Computed values

| crystal | space group | case | functional | mean atomic volume [Å³/atom] |
|---|---|---|---|---|
| Zr2Rh2BiSb | #115 | - | vdW-DF3-opt1 | 21.1 |
| Sn4SeTe3 | #47 | - | DFT-r2SCAN | 31.0 |
| Al2TeSBr2 | #2 | - | optB88-vdW | 30.1 |
| Hg4ZnS4Se | #160 | - | r2SCAN+rVV10 | 24.9 |
| CsAlSeS | #40 | uniaxial strain ε = -0.5% along [001] | r2SCAN50 | 35.8 |
| K4BrCl3 | Imm2 | - | MS0 | 40.4 |
| TiNi2Al3 | #164 | - | DFT-HSE06 | 13.4 |
| InGaS2Se | Cmc21 | -1.5% uniaxial strain along [010] | r2SCAN+D3(BJ) | 23.1 |
| Sr6Pb2SO | #225 | - | r2SCAN0 | 31.3 |
| Pt3Li2 | #164 | - | DFT-r2SCAN | 14.0 |
| SrSn2Bi | #123 | - | vdW-DF3-opt1 | 29.0 |
| Na2BeGeSe2S2 | #5 | - | DFT-r2SCAN | 22.4 |
| Ga4Al3PAs6 | R3m | - | DFT-r2SCAN | 22.5 |
| LiYTe2 | #160 | - | HSE06+D3(BJ) | 34.1 |
| B3As2Sb | #115 | - | vdW-DF3-opt1 | 15.1 |
| Sn2Sc2Te5 | #164 | - | rVV10 | 32.3 |